Calculations on the surface reaction CH3C(C)CHC(CH3)CH2O_ads → CH3C(C)CHC(CH3)CHO_ads + H_ads on single-crystal Ru(10-11) with RPBE//rev-vdW-DF2 (remark: not checked against measurements) yield a reaction energy (each species adsorbed separately) of -0.70 eV.
Calculations on the elementary step CHC(C)O* + O* → CC(C)O* + OH* on Mo(111) with RPBE//rev-vdW-DF2 (remark: not checked against measurements) yield a reaction energy (each species adsorbed separately) of 0.86 eV.